Computed values

Calculations on cubic SrTiO3 (Pm-3m) with Sb on 3.7% of the Ti sites (6.2×10²⁰ cm⁻³) (periodic array of neutral dopants, at the undoped r2SCAN lattice) with DFT-r2SCAN (remark: not checked against measurements; forms that distort the whole host were lower) yield a SOC-induced change in E$_F$ − E$_{CBM}$ (undoped host, rigid-band approximation, same electron concentration) of 0.009 eV.